{"formula": "Sr3Ca4Zn", "sg": "P4/mmm", "case": "(110) slab, 13.7 Å thin film", "xc": "DFT (PBEsol)", "work function φ [eV]": 2.68}
{"formula": "lacunar spinel V4GaS8", "sg": "F-43m", "case": "(001) slab, 14.3 Å thin film", "xc": "WC", "work function φ [eV]": 5.18}
{"formula": "barium disilicide", "sg": "C2/m", "case": "(010) slab, 10.4 Å thin film", "xc": "DFT (PBEsol)", "work function φ [eV]": 3.28}
{"formula": "W5Mo3", "sg": "R32", "case": "(10-10) slab, 8.2 Å thin film", "xc": "optB88-vdW", "work function φ [eV]": 4.07}
{"formula": "LiTaCoGa", "sg": "F-43m", "case": "(110) slab, 4.1 Å thin film", "xc": "r2SCAN+rVV10", "work function φ [eV]": 3.34}
{"formula": "SbSe", "sg": "C2/m", "case": "2D form, 1 ML", "xc": "DFT-LDA", "remark": "doubtful", "work function φ [eV]": 4.77}
{"formula": "YScIrNi", "sg": "F-43m", "case": "(110) slab, 4.6 Å thin film", "xc": "v2-sregTM", "work function φ [eV]": 3.19}
{"formula": "Ti2In5", "sg": "P4/mbm", "case": "(100) slab, 14.9 Å thin film", "xc": "DFT-LDA", "work function φ [eV]": 3.81}
{"formula": "Zr2Rh2Ag", "sg": "P4/mbm", "case": "(100) surface, 3.7 Å film", "xc": "SCAN+rVV10", "work function φ [eV]": 4.00}
{"formula": "CoPd", "case": "slab model of the (0001) surface, around 8 Å thick, {111} surface in the parent cubic setting", "xc": "r2SCAN meta-GGA", "work function φ [eV]": 4.87}
{"formula": "NbCu2Zn3", "sg": "P4/mmm", "case": "(110) surface, 8.0 Å film", "xc": "GAM", "work function φ [eV]": 4.16}
{"formula": "Ni3In", "sg": "Pm-3m", "case": "(311) surface, 4.4 Å film", "xc": "HISS", "remark": "doubtful", "work function φ [eV]": 4.33}
{"formula": "Nb2TiSe6", "case": "arsenic incorporated on the selenium sublattice (next to 1 Nb and 2 Ti) in a sheet, 1-in-18 replacement", "xc": "DFT-LDA", "work function φ [eV]": 5.30}
{"formula": "PtTa2Se6", "case": "neutral tantalum-site vacancy in a sheet, 27-atom simulation cell", "xc": "r2SCAN meta-GGA", "remark": "doubtful", "work function φ [eV]": 5.25}
{"formula": "Mg5Zn4", "sg": "I4/mmm", "case": "(100) slab, 17.5 Å thin film", "xc": "DFT-LDA", "work function φ [eV]": 3.68}
{"formula": "Pt6Ag5", "sg": "C2/m", "case": "(100) slab, 14.7 Å thin film", "xc": "DFT (PBEsol)", "work function φ [eV]": 5.37}
{"formula": "Pt2Pd5", "sg": "C2/m", "case": "(001) slab, 12.2 Å thin film", "xc": "DFT (PBEsol)", "work function φ [eV]": 4.95}
{"formula": "YSc2CuAl3Ge2", "sg": "Amm2", "case": "(110) slab, 7.6 Å thin film", "xc": "v2-sregTM", "work function φ [eV]": 3.73}
{"formula": "Y2ScGa6", "sg": "P6/mmm", "case": "(10-10) slab, 19.0 Å thin film", "xc": "HSE06 hybrid DFT", "work function φ [eV]": 4.24}
{"formula": "Ca3Pd2Au7", "sg": "C2/m", "case": "(100) slab, 13.5 Å thin film", "xc": "r2SCAN meta-GGA", "work function φ [eV]": 3.82}
{"formula": "Rh4Pt5", "sg": "I4/mmm", "case": "(110) slab, 11.6 Å thin film", "xc": "TASK", "work function φ [eV]": 5.18}
{"formula": "IrZnIn2", "sg": "P63/mmc", "case": "(11-20) slab, 11.1 Å thin film", "xc": "HSE06 hybrid DFT", "work function φ [eV]": 4.40}
{"formula": "Zn2InAl2", "sg": "I4/mmm", "case": "(100) slab, 4.0 Å thin film", "xc": "r2SCAN+SOC", "remark": "doubtful", "work function φ [eV]": 4.09}
{"formula": "NbV2Ga2", "sg": "C2/m", "case": "(001) surface, 14.5 Å film", "xc": "vdW-DF-C09", "remark": "doubtful: the cells may be in different spin or electronic states, so their differences needn't come from the stated change", "work function φ [eV]": 3.26}